{"formula": "tetragonal zircon BiVO4", "sg": "I4_1/amd, #141", "case": "(101) slab", "xc": "r²SCAN", "surface formation energy [J/m^2]": 0.46}
{"formula": "tetragonal Sr2YTaO6", "sg": "I4/m, #87", "case": "(110) slab", "xc": "r²SCAN", "surface formation energy [J/m^2]": 1.14}